Simulation summary

Calculations on the point defect C_{O} in m-hafnium dioxide (on the O site with 3 Hf neighbours at a mean 2.08 Å, net spin 0 μB at charge +2 and 1 μB at charge +1, in a metastable form at charge +2) with DD-r2SCAN (remark: one charge is never the lowest (negative U); the spin is unsure; a lower electronic state was found; the host also self-traps holes; such barriers missed their lab check, and real ones can be far lower) yield a classical capture barrier from the configuration-coordinate curves (hole capture at charge +1) of 0.67 eV and a Marcus capture barrier (hole capture at charge +1) of 0.63 eV.